{"formula": "NiPd2Pt9", "sg": "P4/mmm", "xc": "r²SCAN", "avg. Bader vol. (Ni) [Å³]": 9.8, "avg. Bader vol. (Pd) [Å³]": 13.5, "avg. Bader vol. (Pt) [Å³]": 15.8}